DFT results

## Mg in place of Ga at the interface of Ag(110) on GaAs(110), 2.2×10¹⁴ per cm²
DFT (r2SCAN) results
remark: the reference site may not be converged; an idealized interface; this method failed its lab check on Si and Ge
segregation energy E$_{seg}$ from the GaAs interior: -0.66 eV

## I-42d ZnGeAs2(110) on I-42d CuInSe2(110)
r²SCAN+rVV10 with dielectric-dependent hybrid r²SCAN band edges results
remark: not checked against measurements
valence band offset of ZnGeAs$_2$ with respect to CuInSe$_2$: 0.33 eV
conduction band offset of ZnGeAs$_2$ with respect to CuInSe$_2$: 0.54 eV

## CuZn(110) bonded to W$_2$C(111)
r²SCAN+rVV10 results
ideal work of separation (W$_{sep}$): 2.94 J/m²
metal–substrate work of adhesion W$_a$ (not exceeding 2σ_metal): 2.94 J/m²
wetting angle: 35 °
interfacial spacing d: 1.55 angstrom

## K$_2$HgO$_2$(001)/tetragonal PbTiO$_3$(210) interface
r²SCAN+rVV10 results
shortest distance across the interface: 1.95 angstrom
interfacial dipole shift: -3.55 eV

## W(110) bonded to Mo$_2$C(111)
r²SCAN+rVV10 results
ideal work of separation (W$_{sep}$): 4.54 J/m²
metal–substrate work of adhesion W$_a$ (not exceeding 2σ_metal): 4.54 J/m²
wetting angle: 81 °
interfacial spacing d: 1.76 angstrom

## SiH on ZrS3
r²SCAN+rVV10 with HSE06 band edges results
conduction band offset of SiH with respect to ZrS$_3$: 1.975 eV

## Ir on top of BP(110)
DFT (r2SCAN) results
interfacial energy σ: 1.11 J/m²

## Cu(100) on NiF$_2$(100)
r²SCAN+rVV10 with HSE06 band edges results
remark: this method failed a lab check: a barrier's change between two metals on one substrate
Schottky barrier height for electrons: 2.43 eV
Schottky barrier height for holes: 3.56 eV